First-principles data

PET-OMat-S (machine-learned potential) run on molybdenum cobalt nickel silicide (Mo2CoNiSi2) (R3m), tin atom occupying a silicon lattice site (Sn_Si) (4-fold site), 1-in-8 replacement finished: substitution energy = 1.08 eV
PBEsol run on potassium cadmium tin sulfide (K2CdSnS4) (C2), (100) slab, 10.6 Å thick finished: surface formation energy = 0.26 J/m2
r²SCAN+D3(BJ) run on SnTeS4 (Pmn21), sheet, 2 layers finished: mh* (harmonic average over directions) = 0.547 m₀
r²SCAN+D3(BJ)+SOC run on Zr4HfC4N (I4/mmm), (110) slab, 9.3 Å thick (remark: doubtful: it includes the strain energy of another functional's geometry) finished: surface formation energy = 2.00 J/m2